Task: estimate the ωB97M-V//ωB97X-D3(BJ) result for Cl⁺ fragment ion production via e⁻ + SF₄Cl → SF₄ + Cl⁺ + 2e⁻ in the gas phase (remark: not checked against measurements).
Answer: thermochemical threshold energy at 0 K 13.15 eV

Q: What does r2SCAN+rVV10//rev-vdW-DF2 give for the reaction Ni(CH2CHCH2)(Cp)* → Ni(CH2CHCH2)* + (Cp)* on Al/Ni-terminated NiAl(110) precovered with 12.8 Al per nm² (0.94 nm² cell) (remark: the same calculation in rev-vdW-DF2 missed its lab check on clean surfaces' barriers; DFT didn't follow the whole path; it binds differently on the clean surface; the clean surface's value is doubtful)?
A: The energy of the transition state less that on the clean surface, both relative to the gas is -0.91 eV.

Q: What does ωB97M-V//PBE0-D3(BJ) give for the gas-phase reaction cyclo[CH(SiH3)CHCHCHCH] → CpH + SiH2 (remark: not checked against measurements)?
A: The reaction enthalpy at 298 K is 238.8 kJ/mol.

Q: What does ωB97X-D3(BJ) give for the insertion InF₃(g) + SiH₂(g) → In(SiH₂F)F₂(g)?
A: The reaction entropy at 298 K and 1 bar is -138.7 J/(mol K) and the zero-point contribution to the reaction enthalpy is 17.9 kJ/mol.

Task: estimate the ωB97X-D3(BJ) result for gaseous ZrHF3⁻ (doublet, anion of: trifluorohydridozirconium).
Answer: Hirshfeld charge on the Zr atom 0.36 e, Hirshfeld charge on the H atom -0.26 e, Hirshfeld charge on each F atom -0.37 e, Hirshfeld spin population on the Zr atom 0.90, Hirshfeld spin population on the H atom 0.03 and Hirshfeld spin population on each F atom 0.03

Q: What does transition-state theory on ωB97M-V//r2SCAN+rVV10 give for the reaction O-H* + WCl5 → O-WCl4* + HCl on amorphous HfO₂ with 6.7×10¹⁴ OH/cm² (surface cell area 1.19 nm², p = 10 Pa) (remark: r2SCAN+rVV10 missed its lab check on sticking probabilities; a higher saddle may lie on the way; one patch of a glass that a learned potential made; other bonds change too; the saddle may be that of another motion; with estimated vibrations)?
A: The log10 of the reverse rate constant in s⁻¹ (250 °C) is 12.5 and the log10 of the reaction probability per collision (250 °C) is 0.0.

Task: estimate the r2SCAN+rVV10 result for wurtzite Al₀.₆₇Sc₀.₃₃N doped with 16.7% Ga on the cation sites ((0001) layer under equibiaxial strain of -1%, one Al₂₄Sc₁₆Ga₈N₄₈ special quasi-random cell, domain-wall-free polarity inversion through the h-BN-like layered structure).
Answer: spontaneous polarization (half the charge switched along c) 118.9 μC/cm², mean travel of the anions relative to the cations 1.155 Å and effective charge of an anion over its travel -2.98 e

Q: What does transition-state theory on rev-vdW-DF2//r2SCAN+rVV10 give for the reaction BH3(g) → BH2* + H* (dissociative adsorption) at the two atoms of one dimer (bare Ge and bare Ge) on biaxially strained (−3.0%) clean Ge(001)-(2×1) (2.41 nm² surface cell) (remark: r2SCAN+rVV10 missed its lab check on barriers)?
A: The log10 of the rate constant of crossing the barrier in s⁻¹ (from the adsorbed state, 300 °C) is 11.6, the log10 of the rate constant of crossing the barrier in s⁻¹ (from the adsorbed state, 400 °C) is 11.8 and the log10 of the rate constant of crossing the barrier in s⁻¹ (from the adsorbed state, 500 °C) is 12.0.

Task: estimate the ωB97M-V//ωB97X-D3(BJ) result for dissociative electron attachment to gas-phase AlH₃(OH₂) producing AlH₃⁻ and H₂O (remark: not checked against measurements).
Answer: thermochemical threshold energy at 0 K 0.50 eV

Task: estimate the DFT-r2SCAN result for H_i in a-Ga-Zn-O (Ga:Zn = 5:1) (q = -1, hydroxyl with O–Ga = 1.93 Å and O–Zn = 2.02 Å, next O at 2.46 Å from H) (remark: a learned potential made the glass; this method's wavenumbers just missed their lab check).
Answer: harmonic O-H stretch wavenumber 3726 cm-1, O-H bond length 0.966 Å and Bader charge of H 0.58 e

Q: What does DFT-r2SCAN give for the recoil ejection of H from the surface of (100) face of silicon, 2×1 reconstructed and covered with one hydrogen per dimer atom, after gaining 2.5 HCl units per square nanometer (momentum imparted along the outward normal to H lying 0.32 Å below the uppermost atom and held to the surface by 1 H-Si bond, 1.18 nm² surface cell at 0 K)?
A: The length of its H-Si bond to the surface (before the kick) is 1.48 Å and the Bader charge of the kicked H (before the kick) is -0.60 e.

Task: estimate the ωB97M-V//r2SCAN+rVV10 result for MoOCl4 adsorbed on dried amorphous SiO2, with strained, exposed Si and 1.4 free OH per nm² (1.45 nm² cell) (remark: not checked against measurements; one patch of a glass that a learned potential made; the slab has a lower form).
Answer: molecular adsorption energy (negative if bound) -0.88 eV